Simulation summary

compound  symmetry  case  functional  remark  result
Ce-substituted β-Ga2O3 (C2/m, Ce on Ga sites, Ce/(Ce+Ga) = 4.17 at.%, 1.6×10²¹ cm⁻³)  -  periodic array of neutral dopants, site beside 6 O, at the undoped r2SCAN lattice, site symmetry m, no spin-orbit coupling  TASK on r2SCAN geometries  not checked against measurements; dopant states pin the Fermi level, so the carrier count is an estimate  impurity potential seen by electrons 1.21 eV from EC at a crystal momentum transfer of 0.67 Å⁻¹ (rms matrix element × V_cell) 41 eV Å³
hydroxylated (0001) surface of α-Al2O3 at a bridging OH coverage of 15.3 nm⁻²  -  band of the antisymmetric deformation of CH3 bonded to C (mixed with the antisymmetric deformation of CH3 bonded to O; 4 modes per cell) at the reacting site after the step O-H* + Hf(MeCp)2Me(OMe) → O-Hf(MeCp)2(OMe)* + CH4, 1.4 nm² cell  r2SCAN+rVV10  such values missed their lab check in r2SCAN+rVV10; the product may have lower forms  lower end of the band's harmonic frequency range 1465 cm-1; max. harmonic freq. in the band 1505 cm-1
pre-reaction complex of the gas-phase silylation CuCl + Si2Cl6 → Cu(SiCl3) + SiCl4  -  singlet  r2SCAN-D4//ωB97X-D3(BJ)  not checked against measurements  enthalpy minus the summed enthalpies of the isolated reactants, all at 298 K -102.8 kJ/mol
Si(100)-(2×1), with one H on each dimer atom  -  surface Si atom (bonded to 3 Si, and to N of the adsorbate; level with the adsorbate-free surface's top heavy atom) beside the adsorbed product of the step Si-H* + HfCp(NMe2)3 → Si-NMe2* + HfH(C5H5)(NMe2)2, coverage 0.85 per nm²  PBEsol ΔSCF on r2SCAN+rVV10 geometries  the product may have lower forms  Si 2p3/2 binding energy (referenced to the vacuum level of the adsorbate-free surface, calibrated to one measured line) 104.47 eV; Si 2p3/2 core-level shift with respect to the substrate line 0.48 eV
wurtzite GaN with Li on 4.17% of the cation sites and Hf on 8.33% of the cation sites  -  stress-free, one quasi-random Ga42Hf4Li2N48 cell, single domain  r2SCAN meta-GGA  not checked against measurements  stiffness matrix element C11 318 GPa; stiffness matrix element C12 126 GPa; stiffness matrix element C13 101 GPa; stiffness matrix element C33 333 GPa; stiffness matrix element C44 86 GPa
homogeneous gas-phase protolytic reaction between SiH2I2 and HCl producing SiH2ClI and HI  -  -  r2SCAN-D4//ωB97X-D3(BJ)  the same calculation in ωB97M-V missed its lab check on activation energies  activation enthalpy at 298 K relative to the separated reactants on the singlet surface 126.2 kJ/mol
pristine p(2×2)-reconstructed Ge(100) with buckled dimers  -  N atom (bonded to 2 C and Si, and to Ge of the surface) of intact adsorbed SiMe3(NMe2), coverage 0.78 per nm²  PBEsol ΔSCF on r2SCAN+rVV10 geometries  its lab check passed, but had no case like this  N 1s binding energy (referenced to the vacuum level of the adsorbate-free surface, calibrated to one measured line) 404.67 eV
oxygen vacancy in amorphous InGaZnO4  -  mean over samples  DD-PBE0 + transition-state theory with r2SCAN prefactors  a learned potential made the glass; not checked against measurements  log10 of the defect diffusivity in cm²/s, charge +2, 100 °C -20.2; log10 of the defect diffusivity in cm²/s, charge +2, 200 °C -16.2; log10 of the defect diffusivity in cm²/s, charge +2, 300 °C -13.6; log10 of the defect diffusivity in cm²/s, charge +2, 400 °C -11.8
bare TiN(100)  -  N atom (bonded to N) of intact adsorbed N2, coverage 0.86 per nm²  RPBE ΔSCF on r2SCAN+rVV10 geometries  its lab check passed, but had no case like this  EB(N 1s) (EF = 0, calibrated to one experimental line) 399.40 eV; N 1s core-level shift with respect to the substrate line 2.18 eV
BP  F-43m  slip by 1/2[110] on (001), between atomic planes 1.13 Å apart  PBEsol on r2SCAN geometries  not checked against measurements  unstable stacking-fault energy, relaxed only along the normal 5787 mJ/m²
isolated system of one neutral chlorine atom and one neutral rhodium atom  -  lowest electronic state found, head-on collision, by centre-of-mass energy  scalar-relativistic Hartree-Fock  not checked against measurements  internuclear separation at closest approach for E = 1 eV 1.823 Å; internuclear separation at closest approach for E = 3 eV 1.723 Å; internuclear separation at closest approach for E = 10 eV 1.520 Å; internuclear separation at closest approach for E = 30 eV 1.283 Å; internuclear separation at closest approach for E = 100 eV 1.016 Å; internuclear separation at closest approach for E = 300 eV 0.797 Å
indium gallium oxide (amorphous, 3 In per 1 Ga)  -  O atom (bonded to 3 In; 3.64 Å from the defect) at an O vacancy (charge +2; the missing O was bonded to 3 In and 1 Ga; nearest metals In at 2.2 Å, Ga at 2.3 Å, In at 2.3 Å, In at 2.8 Å and Ga at 3.1 Å)  HSE06 on r2SCAN geometries  such values missed their lab check; a learned potential made the glass  C_Q(¹⁷O) 3.30 MHz
aqueous conversion of [La(C5H7O2)(H2O)7]²⁺ (capped square antiprismatic, singlet, ligand bound by 2 carbonyl O) to [La(C5H7O2)(H2O)6]²⁺ (square antiprismatic, singlet, ligand bound by 2 carbonyl O)  -  balanced by liquid water; ligand, in any protonation state: acetylacetonate  ωB97M-V/SMD//B3LYP-D4 with 12 explicit outer waters and a learned potential's vibrations  not checked against measurements; unsure by about 10 kJ/mol  ΔG°(25 °C) 11.0 kJ/mol
hydroxylated monoclinic ZrO2(-111) with 4.5×10¹⁴ cm⁻² bridging OH groups  -  reaction O-H* + (O)2Zr(NMe2)2* → (O)3Zr(NMe2)* + HNMe2 (later ligand exchange; following O-H* + Zr(NMe2)4 → O-Zr(NMe2)3* + HNMe2 and then O-H* + O-Zr(NMe2)3* → (O)2Zr(NMe2)2* + HNMe2; the grafted Zr is bonded to four O of the surface), 1.33 nm² cell  rev-vdW-DF2//r2SCAN+rVV10  not checked against measurements; may be largely strain; the initial surface has a lower form  energy of reaction to the separated products 1.34 eV; reaction energy to the adsorbed products, before desorption -0.19 eV
amorphous Ga2O3  -  O atom (bonded to 3 Ga at 1.80 to 2.14 Å) (the higher in coupling of 2 such), defect-free, quenched sample 4  LAK on r2SCAN geometries  such values missed their lab check; a learned potential made the glass  C_Q(¹⁷O) 4.98 MHz
CHCH2CHC* → CCH2CHC* + H* on Ir(211)  -  -  harmonic transition-state theory on optB88-vdW//rev-vdW-DF2  the same calculation in rev-vdW-DF2 missed its lab check on barriers  log10 of the forward rate constant in s⁻¹ at 200 °C 10.1; log10 of the forward rate constant in s⁻¹ at 300 °C 10.6; log10 of the forward rate constant in s⁻¹ at 400 °C 11.0; lg(k_rev/s⁻¹) at 300 °C, site-normalised, unit coverages 4.7
wurtzite GaN  P63mc  Co on Ga's site, net spin 4 μB at charge 0 and 3 μB at charge -1  DD-r2SCAN + one-dimensional multiphonon theory with HSE06 coupling  from an extrapolated curve; other routes probably dominate; such values missed their lab check badly, and real capture can be far faster  direct multiphonon hole capture cross-section at room temperature, charge state -1 2e-20 cm²
Si4O5N2 glass  -  reaction Si-O + NH3 → Si-NH2 + H-O of one molecule with one Si-O bond, at one 1.65 Å bond picked for a low transition state, with the attacked Si bonded to 2 O and 2 N, and the leaving O to 2 Si at an angle of 91° to the bond, at the transition state  r2SCAN+rVV10  a learned potential made the glass  QTAIM charge of the attacked Si center 3.15 e; net atomic charge of the leaving O from Bader analysis -1.52 e; atoms-in-molecules (AIM) net charge of the molecule's nitrogen -1.58 e; AIM charge on the hydrogen atom being transferred 0.56 e
gas-phase dissociative electron attachment e⁻ + Mg(NH2)(NEt2) → Mg(NEt2)⁻ + NH2  -  -  B2GP-PLYP-D3(BJ)//ωB97X-D3(BJ)  not checked against measurements  0 K thermochemical threshold energy 2.63 eV
the gas-phase dissociative electron attachment e⁻ + AcOH → HOCO + CH3⁻  -  parent molecule: acetic acid  ωB97M-V//ωB97X-D3(BJ)  not checked against measurements  0 K thermochemical threshold energy 4.05 eV
BCl3 adsorbed on the clean Si-Co-Si-terminated CoSi2(111) surface  -  coverage 0.91 per nm², intact  r2SCAN+rVV10  at best metastable, as a reacted form is lower in r2SCAN+rVV10  shortest adsorbate–surface Cl–Si distance 2.36 Å; shortest adsorbate–surface B–Co distance 2.01 Å; largest change in B–Cl bond distance upon adsorption 0.220 Å
gas-phase dissociation Ru(C6H6)(chd) → Ru(C6H6) + chd  -  chd: 1,3-cyclohexadiene  ωB97M-V//ωB97X-D3(BJ)  not checked against measurements  BDE at 0 K 3.38 eV
primitive tetragonal LuRh4B4  -  r2SCAN structure  r2SCAN meta-GGA  -  ⟨vF⟩ 4.01 ×10⁵ m/s
Mo(110)/a-SiO2/Mo(110) stack with 1.8 extra O atoms per nm²  -  added Cl atom (bonded to 3 Mo at 2.44 to 2.62 Å; 2.0 Å into the amorphous SiO2 from the electrode's outer plane) at Cl on O's site (2.0 Å into the amorphous SiO2 from the electrode's outer plane) in a stack  PBEsol ΔSCF on r2SCAN geometries  atoms' shifts narrowly missed their lab check; one small model of the interface; the stack has a lower, rebuilt form; includes a wider rearrangement of the stack; atoms move off their sites; the oxide's binding energies are probably too high  EB(Cl 2p3/2) relative to EF, calibrated to one measured peak 199.06 eV
gaseous S2F10  -  name: disulfur decafluoride  r2SCAN-D4//ωB97X-D3(BJ)  not checked against measurements  EA_vert 1.27 eV; VDE (anion) 4.49 eV
amorphous HfF4  -  reaction Hf(CH3)* + 3 F* → Hf vacancy + HfF3(CH3)(g) at a top Hf atom (originally bonded to 6 F), 1.39 nm² cell  HSE06-D3(BJ)//r2SCAN+rVV10  not checked against measurements; one site of one small amorphous model  E_des of the etch product 2.66 eV
HfBr3  P6_3/mcm, hexagonal  -  rev-vdW-DF2  has imaginary modes; open d shells are described poorly without a U  volume 30.4 Å^3/atom
aqueous half-reaction [MoO3F(OH)]²⁻ + H2O + e⁻ ⇌ [MoO2F(OH)3]³⁻  -  -  ωB97M-V/SMD//B3LYP-D4 with no outer waters and a literature proton hydration energy  this method missed its lab check; the method's mean absolute error on like measurements is 0.49 V  E° vs SHE -1.63 V
NH2NH* dissociation into NH2* and NH* on Cu(111)  -  -  RPBE//rev-vdW-DF2  -  transition-state energy relative to the adsorbed reactant 1.00 eV
gaseous CF2  -  name: difluorocarbene  binary-encounter-Bethe (BEB) theory on Hartree-Fock orbitals with an ωB97M-V threshold  not checked against measurements  Maxwellian electron-impact ionization rate coefficient at Te = 2 eV 2e-17 m³/s; Maxwellian electron-impact ionization rate coefficient at Te = 3 eV 2.2e-16 m³/s; Maxwellian electron-impact ionization rate coefficient at Te = 5 eV 2e-15 m³/s; Maxwellian electron-impact ionization rate coefficient at Te = 10 eV 1.4e-14 m³/s
Si40C44H60 model of a-SiC:H at 42 at% H  -  reaction Si-CH3 + H2 → Si-H + CH4 of one molecule with one Si-CH3 bond, at one 1.88 Å bond picked as typical, with the attacked Si bonded to 4 C, and the leaving C to 3 H and 1 Si at angles of 109°, 112° and 113° to the bond  r2SCAN+rVV10  not checked against measurements; the glass is a bond-switching model  relative energy ΔE of the reactant complex (free gas + empty glass = 0) 0.18 eV
clean molybdenum (110) surface  -  tricarbonyl(trimethylenemethane)ruthenium adsorbed on a full inhibitor layer of pyridine (bound by pyridine → C5H4N* + ½ H2; 4.6 per nm²), less one molecule per cell,, 1.54 nm² cell  transition-state theory on r2SCAN+rVV10  not checked against measurements; with estimated vibrations  Arrhenius Ea for molecular desorption at 250 °C 0.47 eV; log10 A (s⁻¹), molecular desorption, 250 °C 17.6; 150 °C rate constant for desorption as the intact molecule, as log10(k/s⁻¹) 11.9; 250 °C rate constant for desorption as the intact molecule, as log10(k/s⁻¹) 13.0